Calculations on the band of the Zn-O stretch of OH bonded to Zn (mixed with the Zn-O stretch of O bonded to Si and Zn; motion of the slab's own bonds; one mode per cell) at the reacting site before the step Zn-O-H* + Hf(NMe2)4 → Zn-O-Hf(NMe2)3* + HNMe2 (earlier: ZnMe2 binds at O-H and loses Me as CH4, then H2O replaces the grafted group's Me with OH, releasing CH4) on α-cristobalite SiO2(101) with 4.9 single silanols per nm² (1.6 nm² cell) with DFT (PBEsol) (remark: not checked against measurements; less sure, as it couples to atoms that were held) yield an out-of-plane IR intensity per cell of 2.3 km/mol.

Calculations on the band of the antisymmetric C-H stretch of CH3 bonded to Si (2 modes per cell) at the reacting site after the step SiH3CH3(g) → SiH3* + CH3* (at the two atoms of one dimer (bare Si and bare Si)) on Si(001)-2×1 with all other surface sites capped by H (2.4 nm² supercell) with rev-vdW-DF2 (remark: not checked against measurements; the product may have lower forms) yield an out-of-plane IR intensity per cell of 0.2 km/mol.